PBEsol predicts that SrAlInGe2O8 (P3, No. 143) (remark: doubtful: the cell and its end members may not have kept one structure) has a mixing energy relative to SrAl2Ge2O8 and SrIn2Ge2O8 in the P-3 structure of 22.24 meV/atom.